Simulation summary

Ti5Se4 (I4/m) / r²SCAN / ΔH$_f$: -1.18 eV per atom
holmium aluminate perovskite / r2SCANh / ΔH$_f$: -3.71 eV per atom
Fe3Ni12Zn (P4/mmm) / r²SCAN / ΔH$_f$: -0.13 eV per atom
Mg$_2$Co$_5$B$_4$ (Pbam, no. 55) / r²SCAN / ΔH$_f$: -0.19 eV per atom